Relaxed structures from a DFT study of Li on Ti's site at the top of the slip by 1/3[-12-10] on (10-10) in Ti (P63/mmc)

They can include metastable forms and reference structures, such as a clean host or a free molecule. Learned potentials proposed many of the starting structures, and made any amorphous part.

A guest at one site (LiTi143, net moment 1.4 μB), relaxed in r2SCAN with the slip held:
144
Lattice="5.8718 -9.2776 0 5.8718 9.2776 0 0.4404 0 23.0666" pbc="T T T"
Ti 5.873 -5.799 0.775
Ti 2.936 -1.162 0.774
Ti 5.87 -1.16 0.774
Ti 8.808 -1.158 0.771
Ti 2.936 3.481 0.774
Ti 5.87 3.479 0.774
Ti 8.808 3.477 0.771
Ti 5.873 8.119 0.775
Ti 4.404 -3.48 1.643
Ti 7.34 -3.48 1.642
Ti 1.471 1.16 1.639
Ti 4.401 1.16 1.638
Ti 7.338 1.16 1.644
Ti 10.275 1.16 1.642
Ti 4.404 5.8 1.643
Ti 7.34 5.799 1.642
Ti 4.4 -5.797 3.316
Ti 7.338 -5.803 3.314
Ti 1.467 -1.156 3.314
Ti 4.407 -1.157 3.31
Ti 7.342 -1.167 3.315
Ti 10.272 -1.162 3.316
Ti 4.407 3.476 3.31
Ti 7.342 3.486 3.315
Ti 5.863 -8.118 4.198
Ti 2.939 -3.47 4.206
Ti 5.872 -3.481 4.206
Ti 8.811 -3.488 4.206
Ti 2.939 1.16 4.212
Ti 5.878 1.16 4.199
Ti 8.801 1.16 4.2
Ti 5.872 5.801 4.206
Ti 5.878 -5.801 5.847
Ti 5.866 -1.162 5.836
Ti 8.81 -1.158 5.834
Ti 5.866 3.481 5.836
Ti 8.81 3.478 5.834
Ti 5.878 8.12 5.847
Ti 2.933 -1.174 5.869
Ti 2.933 3.494 5.869
Ti 1.479 1.16 6.723
Ti 4.395 1.16 6.736
Ti 4.415 -3.472 6.784
Ti 7.339 -3.472 6.772
Ti 7.326 1.16 6.783
Ti 10.267 1.16 6.765
Ti 4.415 5.792 6.784
Ti 7.339 5.791 6.772
Ti 4.395 -5.793 8.332
Ti 7.336 -5.782 8.329
Ti 1.464 -1.176 8.329
Ti 10.267 -1.165 8.332
Ti 7.341 -1.146 8.322
Ti 7.341 3.466 8.322
Ti 4.416 -1.132 8.361
Ti 4.416 3.451 8.361
Ti 5.792 -8.118 9.354
Ti 5.889 -3.463 9.4
Ti 8.803 -3.533 9.354
Ti 2.932 -3.425 9.354
Li 2.863 1.16 9.364
Ti 8.831 1.16 9.41
Ti 5.889 5.782 9.4
Ti 5.975 1.16 9.51
Ti 4.841 -5.812 10.986
Ti 7.769 -5.718 11.042
Ti 1.897 -1.241 11.042
Ti 7.758 -1.154 10.975
Ti 10.713 -1.146 10.986
Ti 7.758 3.474 10.975
Ti 4.881 -1.199 11.064
Ti 4.881 3.518 11.064
Ti 6.302 -8.118 12.032
Ti 3.383 -3.499 12.043
Ti 9.255 -3.46 12.043
Ti 3.398 1.16 11.98
Ti 6.311 -3.479 12.068
Ti 6.303 1.16 12.112
Ti 9.233 1.16 12.069
Ti 6.311 5.799 12.068
Ti 6.295 -5.805 13.617
Ti 9.241 -1.169 13.617
Ti 3.383 -1.142 13.589
Ti 3.383 3.461 13.589
Ti 9.241 3.488 13.617
Ti 6.295 8.124 13.617
Ti 6.33 -1.171 13.651
Ti 6.33 3.49 13.651
Ti 1.917 1.16 14.509
Ti 4.834 1.16 14.541
Ti 10.71 1.16 14.543
Ti 4.838 -3.47 14.553
Ti 7.788 -3.5 14.551
Ti 7.785 1.16 14.564
Ti 4.838 5.789 14.553
Ti 7.788 5.82 14.551
Ti 4.843 -5.799 16.184
Ti 7.784 -5.807 16.179
Ti 1.912 -1.151 16.179
Ti 4.837 -1.158 16.189
Ti 7.785 -1.165 16.191
Ti 10.715 -1.159 16.184
Ti 4.837 3.477 16.189
Ti 7.785 3.484 16.191
Ti 6.314 -8.118 17.064
Ti 3.376 -3.479 17.078
Ti 6.313 -3.479 17.07
Ti 9.248 -3.479 17.078
Ti 3.374 1.16 17.07
Ti 6.31 1.16 17.072
Ti 9.25 1.16 17.082
Ti 6.313 5.799 17.07
Ti 6.312 -5.8 18.743
Ti 3.375 -1.157 18.747
Ti 6.312 -1.16 18.747
Ti 3.375 3.476 18.747
Ti 6.312 3.48 18.747
Ti 6.312 8.119 18.743
Ti 9.249 -1.161 18.751
Ti 9.249 3.481 18.751
Ti 4.845 -3.478 19.616
Ti 7.779 -3.48 19.616
Ti 1.907 1.16 19.615
Ti 4.845 1.16 19.614
Ti 7.78 1.16 19.614
Ti 10.717 1.16 19.614
Ti 4.845 5.797 19.616
Ti 7.779 5.799 19.616
Ti 4.846 -5.798 21.297
Ti 7.779 -5.799 21.297
Ti 1.908 -1.159 21.297
Ti 4.844 -1.159 21.297
Ti 7.78 -1.161 21.297
Ti 10.718 -1.16 21.297
Ti 4.844 3.478 21.297
Ti 7.78 3.48 21.297
Ti 6.312 -8.118 22.158
Ti 3.377 -3.479 22.157
Ti 6.312 -3.479 22.16
Ti 9.248 -3.479 22.157
Ti 3.376 1.16 22.158
Ti 6.313 1.16 22.158
Ti 9.248 1.16 22.156
Ti 6.312 5.799 22.16

A guest at one site (LiTi143, net moment 1 μB), relaxed in r2SCAN with the slip held:
144
Lattice="5.8718 -9.2776 0 5.8718 9.2776 0 0.4404 0 23.0666" pbc="T T T"
Ti 5.867 -5.799 0.779
Ti 2.933 -1.159 0.774
Ti 5.875 -1.16 0.777
Ti 8.805 -1.16 0.774
Ti 2.94 3.479 0.781
Ti 5.868 3.479 0.777
Ti 8.811 3.479 0.778
Ti 5.875 8.118 0.777
Ti 4.404 -3.475 1.648
Ti 7.34 -3.487 1.646
Ti 1.468 1.168 1.646
Ti 4.404 1.156 1.647
Ti 7.34 1.162 1.645
Ti 10.276 1.156 1.648
Ti 4.404 5.803 1.647
Ti 7.34 5.796 1.645
Ti 4.402 -5.799 3.316
Ti 7.337 -5.799 3.338
Ti 1.471 -1.158 3.306
Ti 4.403 -1.16 3.331
Ti 7.343 -1.162 3.306
Ti 10.275 -1.16 3.331
Ti 4.406 3.479 3.316
Ti 7.338 3.479 3.322
Ti 5.874 -8.116 4.21
Ti 2.931 -3.483 4.207
Ti 5.874 -3.481 4.21
Ti 8.805 -3.483 4.211
Ti 2.933 1.163 4.211
Ti 5.878 1.156 4.204
Ti 8.803 1.163 4.207
Ti 5.878 5.802 4.204
Ti 2.921 -1.154 5.838
Ti 5.892 -1.174 5.845
Ti 8.793 -1.165 5.838
Ti 5.872 3.479 5.848
Ti 5.892 8.132 5.845
Ti 5.829 -5.799 5.85
Ti 2.975 3.479 5.861
Ti 8.801 3.479 5.866
Ti 4.401 -3.47 6.768
Ti 7.345 -3.53 6.786
Ti 4.408 1.137 6.76
Ti 7.334 1.15 6.776
Ti 1.473 1.21 6.786
Ti 10.273 1.151 6.768
Ti 4.408 5.821 6.76
Ti 7.334 5.808 6.776
Ti 4.439 -5.799 8.343
Ti 4.404 -1.166 8.344
Ti 7.345 -1.221 8.32
Ti 10.276 -1.154 8.344
Ti 1.473 -1.098 8.32
Ti 4.374 3.479 8.3
Ti 7.326 3.479 8.343
Li 7.337 -5.799 8.382
Ti 5.829 -8.165 9.393
Ti 2.934 -3.495 9.36
Ti 5.829 -3.432 9.393
Ti 8.869 -3.43 9.391
Ti 2.997 1.11 9.391
Ti 5.856 1.177 9.37
Ti 8.805 1.175 9.36
Ti 5.856 5.781 9.37
Ti 4.858 -5.799 11.042
Ti 1.904 -1.153 10.998
Ti 7.776 -1.167 10.998
Ti 10.717 -1.17 11.006
Ti 4.845 -1.15 11.006
Ti 4.821 3.479 10.977
Ti 7.801 3.479 11.013
Ti 7.776 -5.799 11.062
Ti 6.314 -8.119 12.046
Ti 3.38 -3.469 12.033
Ti 6.314 -3.478 12.046
Ti 9.243 -3.494 12.046
Ti 9.252 1.149 12.033
Ti 3.372 1.174 12.046
Ti 6.311 1.166 12.04
Ti 6.311 5.792 12.04
Ti 6.319 -5.799 13.629
Ti 3.374 -1.158 13.613
Ti 6.313 -1.16 13.612
Ti 9.246 -1.161 13.613
Ti 3.383 3.479 13.63
Ti 6.303 3.479 13.619
Ti 9.246 3.479 13.617
Ti 6.313 8.118 13.612
Ti 4.843 -3.481 14.541
Ti 7.781 -3.48 14.548
Ti 1.909 1.161 14.548
Ti 4.846 1.154 14.544
Ti 7.779 1.162 14.54
Ti 10.715 1.161 14.541
Ti 4.846 5.804 14.544
Ti 7.779 5.796 14.54
Ti 4.842 -5.799 16.186
Ti 7.781 -5.799 16.189
Ti 1.908 -1.161 16.18
Ti 4.844 -1.161 16.183
Ti 7.78 -1.158 16.18
Ti 10.716 -1.158 16.183
Ti 4.847 3.479 16.185
Ti 7.78 3.479 16.185
Ti 6.313 -8.119 17.07
Ti 3.376 -3.479 17.072
Ti 6.313 -3.478 17.07
Ti 9.248 -3.479 17.071
Ti 3.376 1.159 17.071
Ti 6.312 1.159 17.073
Ti 9.248 1.16 17.072
Ti 6.312 5.799 17.073
Ti 6.31 -5.799 18.747
Ti 3.375 -1.159 18.745
Ti 6.313 -1.16 18.745
Ti 9.247 -1.16 18.745
Ti 3.379 3.479 18.748
Ti 6.312 3.479 18.747
Ti 9.248 3.479 18.747
Ti 6.313 8.119 18.745
Ti 4.844 -3.478 19.615
Ti 7.78 -3.482 19.616
Ti 1.908 1.162 19.616
Ti 4.845 1.158 19.616
Ti 7.78 1.16 19.616
Ti 10.716 1.158 19.615
Ti 4.845 5.8 19.616
Ti 7.78 5.798 19.616
Ti 4.845 -5.799 21.297
Ti 7.78 -5.799 21.304
Ti 1.909 -1.159 21.296
Ti 4.844 -1.16 21.3
Ti 7.781 -1.16 21.296
Ti 10.716 -1.159 21.3
Ti 4.844 3.479 21.297
Ti 7.78 3.479 21.3
Ti 6.312 -8.118 22.162
Ti 3.377 -3.48 22.16
Ti 6.312 -3.479 22.162
Ti 9.248 -3.48 22.162
Ti 3.377 1.161 22.162
Ti 6.312 1.159 22.161
Ti 9.248 1.16 22.16
Ti 6.312 5.799 22.161

A guest at one site (LiTi143, net moment 0.3 μB), relaxed in r2SCAN with the slip held:
144
Lattice="5.8718 -9.2776 0 5.8718 9.2776 0 0.4404 0 23.0666" pbc="T T T"
Ti 5.869 -5.801 0.772
Ti 2.939 -1.159 0.769
Ti 5.875 -1.163 0.779
Ti 8.804 -1.163 0.778
Ti 2.939 3.478 0.769
Ti 5.875 3.483 0.779
Ti 8.804 3.483 0.778
Ti 5.869 8.121 0.772
Ti 4.403 -3.48 1.647
Ti 7.34 -3.482 1.646
Ti 4.408 1.16 1.64
Ti 7.341 1.16 1.647
Ti 10.268 1.16 1.64
Ti 4.403 5.799 1.647
Ti 7.34 5.801 1.646
Ti 1.47 1.16 1.652
Ti 4.407 -5.8 3.315
Ti 7.342 -5.778 3.326
Ti 1.47 -1.18 3.326
Ti 4.397 -1.16 3.312
Ti 10.279 -1.158 3.315
Ti 7.341 -1.15 3.321
Ti 4.397 3.479 3.312
Ti 7.341 3.469 3.321
Ti 5.894 -8.118 4.168
Ti 2.942 -3.482 4.213
Ti 5.866 -3.478 4.208
Ti 8.814 -3.476 4.213
Ti 2.916 1.16 4.177
Ti 5.851 1.16 4.215
Ti 8.825 1.16 4.224
Ti 5.866 5.798 4.208
Ti 5.856 -5.82 5.847
Ti 5.871 -1.164 5.841
Ti 5.871 3.483 5.841
Ti 5.856 8.139 5.847
Ti 8.805 -1.164 5.853
Ti 2.955 -1.147 5.854
Ti 2.955 3.466 5.854
Ti 8.805 3.483 5.853
Li 1.466 1.16 6.748
Ti 4.414 -3.479 6.774
Ti 7.33 -3.539 6.752
Ti 4.423 1.16 6.834
Ti 7.328 1.16 6.764
Ti 10.27 1.16 6.827
Ti 4.414 5.799 6.774
Ti 7.33 5.858 6.752
Ti 7.338 -5.789 8.324
Ti 1.466 -1.169 8.324
Ti 7.331 -1.167 8.296
Ti 7.331 3.487 8.296
Ti 4.39 -5.775 8.377
Ti 4.429 -1.174 8.377
Ti 10.261 -1.184 8.377
Ti 4.429 3.493 8.377
Ti 2.909 -3.467 9.336
Ti 8.781 -3.491 9.336
Ti 2.955 1.16 9.337
Ti 8.792 1.16 9.332
Ti 5.823 -8.118 9.373
Ti 5.908 -3.49 9.44
Ti 5.899 1.16 9.44
Ti 5.908 5.809 9.44
Ti 7.769 -5.806 10.941
Ti 1.898 -1.152 10.941
Ti 7.752 -1.168 10.942
Ti 7.752 3.487 10.942
Ti 4.864 -5.804 11.06
Ti 4.863 -1.161 11.061
Ti 10.736 -1.154 11.06
Ti 4.863 3.481 11.061
Ti 6.336 -8.118 12.043
Ti 3.363 -3.481 12.015
Ti 9.234 -3.477 12.015
Ti 3.375 1.16 12.028
Ti 9.221 1.16 12.02
Ti 6.323 -3.483 12.084
Ti 6.323 1.16 12.088
Ti 6.323 5.803 12.084
Ti 6.327 -5.808 13.626
Ti 3.367 -1.162 13.609
Ti 6.323 -1.162 13.632
Ti 9.232 -1.161 13.605
Ti 3.367 3.481 13.609
Ti 6.323 3.481 13.632
Ti 9.232 3.48 13.605
Ti 6.327 8.127 13.626
Ti 4.842 -3.482 14.536
Ti 4.841 1.16 14.544
Ti 10.712 1.16 14.521
Ti 4.842 5.802 14.536
Ti 7.781 -3.481 14.556
Ti 1.915 1.16 14.552
Ti 7.784 1.16 14.56
Ti 7.781 5.8 14.556
Ti 4.841 -5.802 16.175
Ti 7.784 -5.799 16.191
Ti 1.913 -1.159 16.191
Ti 4.841 -1.162 16.18
Ti 7.783 -1.161 16.192
Ti 10.712 -1.156 16.175
Ti 4.841 3.481 16.18
Ti 7.783 3.48 16.192
Ti 6.31 -8.118 17.064
Ti 3.38 -3.48 17.076
Ti 6.309 -3.481 17.071
Ti 9.251 -3.478 17.076
Ti 3.379 1.16 17.079
Ti 6.31 1.16 17.072
Ti 9.251 1.16 17.077
Ti 6.309 5.8 17.071
Ti 6.31 -5.801 18.744
Ti 3.379 -1.16 18.748
Ti 6.311 -1.161 18.746
Ti 9.25 -1.16 18.748
Ti 3.379 3.48 18.748
Ti 6.311 3.48 18.746
Ti 9.25 3.48 18.748
Ti 6.31 8.12 18.744
Ti 4.845 -3.479 19.619
Ti 7.779 -3.48 19.614
Ti 1.909 1.16 19.615
Ti 4.846 1.16 19.618
Ti 7.78 1.16 19.614
Ti 10.715 1.16 19.617
Ti 4.845 5.799 19.619
Ti 7.779 5.799 19.614
Ti 4.847 -5.8 21.3
Ti 7.779 -5.795 21.298
Ti 1.908 -1.163 21.298
Ti 4.843 -1.159 21.3
Ti 7.78 -1.158 21.296
Ti 10.718 -1.158 21.3
Ti 4.843 3.478 21.3
Ti 7.78 3.477 21.296
Ti 6.317 -8.118 22.16
Ti 3.377 -3.481 22.159
Ti 6.312 -3.478 22.162
Ti 9.248 -3.477 22.159
Ti 3.372 1.16 22.159
Ti 6.312 1.16 22.165
Ti 9.249 1.16 22.164
Ti 6.312 5.797 22.162

A guest at one site (LiTi143), relaxed in r2SCAN with the slip held:
144
Lattice="5.8718 -9.2776 0 5.8718 9.2776 0 0.4404 0 23.0666" pbc="T T T"
Ti 5.865 -5.799 0.738
Ti 5.879 3.479 0.738
Ti 5.872 -1.16 0.785
Ti 8.808 -1.241 0.77
Ti 2.936 -1.079 0.77
Li 2.935 3.479 0.78
Ti 8.808 3.479 0.775
Ti 5.872 8.118 0.785
Ti 4.395 -3.472 1.63
Ti 7.349 1.153 1.629
Ti 10.267 1.153 1.63
Ti 7.349 5.805 1.629
Ti 7.325 -3.484 1.654
Ti 1.453 1.165 1.654
Ti 4.418 1.165 1.654
Ti 4.418 5.793 1.654
Ti 4.421 -5.799 3.298
Ti 7.37 -5.799 3.339
Ti 1.469 -1.171 3.311
Ti 4.403 -1.171 3.311
Ti 7.341 -1.149 3.311
Ti 10.274 -1.149 3.311
Ti 4.373 3.479 3.34
Ti 7.322 3.479 3.297
Ti 5.88 -8.118 4.201
Ti 2.936 -3.493 4.204
Ti 5.88 -3.479 4.201
Ti 8.808 -3.455 4.202
Ti 2.936 1.136 4.202
Ti 5.864 1.16 4.2
Ti 8.808 1.173 4.204
Ti 5.864 5.799 4.2
Ti 5.869 -5.799 5.84
Ti 2.936 -1.161 5.842
Ti 5.872 -1.16 5.838
Ti 8.808 -1.159 5.842
Ti 2.935 3.479 5.835
Ti 5.875 3.479 5.839
Ti 8.808 3.479 5.837
Ti 5.872 8.118 5.838
Ti 4.402 -3.477 6.767
Ti 7.338 -3.48 6.78
Ti 1.466 1.16 6.78
Ti 4.406 1.161 6.779
Ti 7.341 1.158 6.767
Ti 10.274 1.158 6.767
Ti 4.406 5.798 6.779
Ti 7.341 5.801 6.767
Ti 4.405 -5.799 8.338
Ti 7.342 -5.799 8.342
Ti 1.468 -1.161 8.342
Ti 4.405 -1.161 8.341
Ti 7.34 -1.158 8.342
Ti 10.276 -1.158 8.341
Ti 4.401 3.479 8.339
Ti 7.339 3.479 8.336
Ti 5.872 -8.118 9.382
Ti 2.936 -3.481 9.382
Ti 5.872 -3.479 9.382
Ti 8.808 -3.478 9.385
Ti 2.937 1.158 9.385
Ti 5.871 1.161 9.382
Ti 8.808 1.162 9.382
Ti 5.871 5.797 9.382
Ti 4.845 -5.799 11.007
Ti 7.782 -5.799 11.01
Ti 1.908 -1.161 11.008
Ti 4.844 -1.161 11.007
Ti 7.78 -1.158 11.008
Ti 10.716 -1.158 11.007
Ti 4.843 3.479 11.007
Ti 7.779 3.479 11.005
Ti 6.313 -8.118 12.05
Ti 3.376 -3.48 12.049
Ti 6.313 -3.479 12.05
Ti 6.311 1.16 12.049
Ti 9.248 1.161 12.049
Ti 6.311 5.799 12.049
Ti 9.248 -3.48 12.051
Ti 3.377 1.161 12.051
Ti 6.313 -5.799 13.619
Ti 3.376 -1.159 13.617
Ti 6.312 -1.16 13.62
Ti 9.248 -1.161 13.617
Ti 3.377 3.479 13.623
Ti 6.312 3.479 13.618
Ti 9.248 3.479 13.621
Ti 6.312 8.118 13.62
Ti 4.844 -3.479 14.548
Ti 7.78 1.159 14.548
Ti 10.716 1.159 14.548
Ti 7.78 5.799 14.548
Ti 7.78 -3.48 14.551
Ti 1.908 1.161 14.551
Ti 4.844 1.161 14.552
Ti 4.844 5.797 14.552
Ti 4.847 -5.799 16.188
Ti 7.779 -5.799 16.194
Ti 1.911 -1.16 16.188
Ti 4.841 -1.16 16.188
Ti 7.783 -1.16 16.188
Ti 10.713 -1.16 16.188
Ti 4.846 3.479 16.194
Ti 7.776 3.479 16.187
Ti 6.314 -8.121 17.076
Ti 3.376 -3.481 17.075
Ti 6.314 -3.476 17.076
Ti 9.248 -3.486 17.079
Ti 3.376 1.167 17.079
Ti 6.311 1.156 17.076
Ti 9.248 1.161 17.075
Ti 6.311 5.802 17.076
Ti 6.308 -5.799 18.748
Ti 3.376 -1.151 18.741
Ti 9.248 -1.168 18.741
Ti 6.316 3.479 18.747
Ti 6.312 -1.16 18.758
Ti 3.376 3.479 18.774
Ti 9.248 3.479 18.752
Ti 6.312 8.118 18.758
Ti 4.836 -3.477 19.61
Ti 7.775 -3.481 19.623
Ti 1.904 1.162 19.623
Ti 4.849 1.162 19.623
Ti 7.789 1.157 19.61
Ti 10.707 1.158 19.61
Ti 4.849 5.797 19.623
Ti 7.789 5.801 19.61
Ti 4.847 -5.799 21.3
Ti 7.747 -5.799 21.32
Ti 1.92 -1.162 21.298
Ti 4.833 -1.162 21.298
Ti 7.792 -1.157 21.298
Ti 10.705 -1.157 21.298
Ti 4.878 3.479 21.32
Ti 7.777 3.479 21.3
Ti 9.248 -3.49 22.147
Ti 3.377 1.171 22.147
Ti 6.315 -8.138 22.154
Ti 3.376 -3.474 22.167
Ti 6.315 -3.459 22.154
Ti 6.309 1.139 22.154
Ti 9.248 1.155 22.167
Ti 6.309 5.819 22.154

A guest at one site (LiTi143, net moment 0.1 μB), relaxed in r2SCAN with the slip held:
144
Lattice="5.8718 -9.2776 0 5.8718 9.2776 0 0.4404 0 23.0666" pbc="T T T"
Ti 5.904 -5.799 0.797
Ti 2.934 -1.17 0.768
Ti 5.874 -1.15 0.768
Ti 8.806 -1.15 0.768
Ti 2.903 3.479 0.796
Ti 5.853 3.479 0.754
Ti 8.826 3.479 0.754
Ti 5.874 8.108 0.768
Ti 4.412 -3.48 1.639
Ti 7.34 -3.455 1.642
Ti 1.468 1.136 1.642
Ti 4.396 1.16 1.639
Ti 7.34 1.174 1.642
Ti 10.283 1.16 1.639
Ti 4.396 5.798 1.639
Ti 7.34 5.784 1.642
Ti 4.4 -5.799 3.314
Ti 7.339 -5.799 3.309
Ti 1.468 -1.159 3.316
Ti 4.404 -1.16 3.312
Ti 7.34 -1.161 3.316
Ti 10.276 -1.16 3.312
Ti 4.408 3.479 3.313
Ti 7.34 3.479 3.311
Ti 5.868 -8.116 4.213
Ti 2.933 -3.477 4.2
Ti 5.868 -3.481 4.213
Ti 8.811 -3.481 4.212
Ti 2.939 1.161 4.212
Ti 5.874 1.157 4.199
Ti 8.805 1.158 4.2
Ti 5.874 5.801 4.199
Ti 5.875 -5.799 5.845
Ti 2.937 -1.163 5.843
Ti 5.871 -1.157 5.843
Ti 8.809 -1.157 5.843
Ti 2.932 3.479 5.844
Ti 5.87 3.479 5.836
Ti 8.809 3.479 5.838
Ti 5.871 8.115 5.843
Ti 4.405 -3.48 6.773
Ti 7.34 -3.476 6.774
Ti 1.468 1.157 6.774
Ti 4.403 1.16 6.773
Ti 7.34 1.162 6.773
Ti 10.277 1.161 6.773
Ti 4.403 5.799 6.773
Ti 7.34 5.796 6.773
Ti 4.401 -5.799 8.344
Ti 7.34 -5.799 8.344
Ti 1.469 -1.16 8.343
Ti 4.404 -1.16 8.342
Ti 7.34 -1.159 8.343
Ti 10.276 -1.159 8.342
Ti 4.406 3.479 8.339
Ti 7.339 3.479 8.341
Ti 5.872 -8.116 9.386
Ti 2.935 -3.478 9.384
Ti 5.872 -3.481 9.386
Ti 8.809 -3.481 9.388
Ti 2.938 1.161 9.388
Ti 5.871 1.158 9.383
Ti 8.807 1.159 9.384
Ti 5.871 5.8 9.383
Ti 4.847 -5.799 11.012
Ti 7.781 -5.799 11.015
Ti 1.908 -1.159 11.01
Ti 4.844 -1.159 11.01
Ti 7.78 -1.161 11.01
Ti 10.716 -1.16 11.01
Ti 4.841 3.479 11.005
Ti 7.781 3.479 11.01
Ti 3.376 -3.479 12.049
Ti 6.312 1.16 12.049
Ti 9.248 1.16 12.049
Ti 6.312 5.798 12.049
Ti 6.313 -8.117 12.052
Ti 6.313 -3.48 12.052
Ti 9.248 -3.48 12.054
Ti 3.376 1.161 12.054
Ti 6.311 -5.799 13.628
Ti 3.374 -1.16 13.621
Ti 6.314 -1.16 13.62
Ti 9.246 -1.159 13.621
Ti 3.379 3.479 13.627
Ti 6.309 3.479 13.619
Ti 9.25 3.479 13.621
Ti 6.314 8.118 13.62
Ti 4.845 -3.476 14.549
Ti 4.843 1.156 14.549
Ti 7.78 1.161 14.548
Ti 10.717 1.157 14.549
Ti 4.843 5.802 14.549
Ti 7.78 5.798 14.548
Ti 7.78 -3.486 14.552
Ti 1.909 1.167 14.552
Ti 4.84 -5.799 16.186
Ti 7.78 -5.799 16.214
Ti 1.908 -1.152 16.179
Ti 4.844 -1.16 16.197
Ti 7.78 -1.167 16.179
Ti 10.716 -1.16 16.197
Ti 4.848 3.479 16.186
Ti 7.78 3.479 16.189
Ti 6.307 -8.116 17.079
Ti 3.368 -3.477 17.067
Ti 6.307 -3.481 17.079
Ti 9.253 -3.481 17.079
Ti 3.381 1.162 17.079
Ti 6.321 1.157 17.068
Ti 9.239 1.157 17.067
Ti 6.321 5.801 17.068
Ti 3.365 -1.162 18.747
Ti 6.324 -1.158 18.747
Ti 9.237 -1.157 18.747
Ti 6.309 3.479 18.748
Ti 9.251 3.479 18.747
Ti 6.324 8.116 18.747
Ti 6.277 -5.799 18.767
Ti 3.411 3.479 18.767
Ti 4.845 -3.458 19.611
Ti 7.78 -3.49 19.603
Ti 4.843 1.138 19.611
Ti 10.717 1.139 19.611
Ti 1.909 1.171 19.603
Ti 7.78 1.155 19.622
Ti 4.843 5.82 19.611
Ti 7.78 5.803 19.622
Ti 4.837 -5.799 21.259
Li 7.779 -5.799 21.3
Ti 4.844 -1.16 21.31
Ti 7.781 -1.239 21.293
Ti 10.716 -1.159 21.31
Ti 1.909 -1.081 21.293
Ti 4.851 3.479 21.259
Ti 7.78 3.479 21.298
Ti 3.368 -3.472 22.146
Ti 6.321 1.153 22.145
Ti 9.239 1.153 22.146
Ti 6.321 5.806 22.145
Ti 6.299 -8.11 22.168
Ti 6.299 -3.487 22.168
Ti 9.261 -3.487 22.168
Ti 3.389 1.168 22.168
